Calculated properties

| Compound | Symmetry | Functional | Result |
|---|---|---|---|
| Cu2In2SeS3 | C2 | r²SCAN+rVV10 | mass per unit volume 5.09 g/cm³; energy relative to competing phases 2 meV per atom; cohesive energy 3.78 eV/atom |
| SrPdCu | Imma | r2SCAN | mass per unit volume 7.35 g/cm³; energy relative to competing phases 45 meV per atom; cohesive energy 3.62 eV/atom; total DOS at the Fermi energy 0.25 per eV per atom |